polar orthorhombic (Pca21) ZrO2 with Sc on 6.25% of the cation sites and compensating vacancies on 1.56% of the O sites, (111) film at -2% biaxial strain, one quasi-random Zr30Sc2O63 cell, single domain, axis 1 the long one and 3 along the polarization as counted from fluorite
functional: LDA
remark: not checked against measurements
effective piezoelectric coefficient d33,f of a clamped film along the film normal: -2.72 pm/V